{"compound": "the aqueous cleavage of the Ge-Si bond of GeH(OH)2-SiH3 (a cluster model of SiGe) by water", "system": "3 further explicit waters, in pure water, direct path with no adduct", "method": "ωB97M-V/SMD//B3LYP-D4", "remark": "this method missed its lab check", "Gibbs free energy of the reactant complex relative to the separated reactants at 25 °C [kJ/mol]": 12.9, "free energy of TS1 with respect to the isolated reactants at 25 °C (Ge–O bond forming, Ge–Si bond breaking, hydrogen transfer) [kJ/mol]": 165.2, "G_rel of the intermediate after bond scission and attachment of a new group to the center (25 °C, reference: separated reactants) [kJ/mol]": 156.3, "Gibbs free energy of the product complex relative to the separated reactants at 25 °C [kJ/mol]": -14.1}
{"compound": "hydrolysis of the Ga–N bond in the GaN cluster model Ga(OH)2(H2O)-NHGa(OH)2(H2O) by H2O in aqueous solution", "system": "hydrolyzed in pure water, 3 more waters included explicitly", "method": "PBE0-D3(BJ)/SMD//B3LYP-D4", "remark": "this method missed its lab check; includes the metal's uptake of water; the metal may hold too few waters; forms with a further bridge, which can be much lower, were left out", "Gibbs free energy of the reactant complex relative to the separated reactants at 25 °C [kJ/mol]": -17.8, "ΔG(separated reactants → TS) at 25 °C for Ga–N rupture [kJ/mol]": 49.1, "Gibbs free energy of the product complex relative to the separated reactants at 25 °C [kJ/mol]": -31.1}